{"compound": "CH₂CHCCH* + O* → CHCHCCH* + OH* on Mo(110)", "method": "r²SCAN+rVV10//rev-vdW-DF2", "remark": "not checked against measurements", "reaction energy for separately adsorbed reactants and products [eV]": 0.79}
{"compound": "decomposition of chemisorbed or physisorbed SiHF₂ to surface-bound SiF₂ and H on Co/Si-terminated CoSi(100)", "method": "rev-vdW-DF2", "remark": "not checked against measurements", "reaction energy for separately adsorbed reactants and products [eV]": 0.20}
{"compound": "elementary step Ru(CH₂CHCHCH₂)* + * → Ru(CH₂CHCHCH)* + H* on Ru(10-15)", "method": "RPBE//rev-vdW-DF2", "remark": "this method puts whole depositions too far uphill", "reaction energy for separately adsorbed reactants and products [eV]": -0.22}
{"compound": "CH₃CHCHC* → CH₂CHCHC* + H* on the Si-terminated NbSi₂(10-12) surface", "method": "r²SCAN+rVV10//rev-vdW-DF2", "remark": "not checked against measurements", "reaction energy for separately adsorbed reactants and products [eV]": 0.24}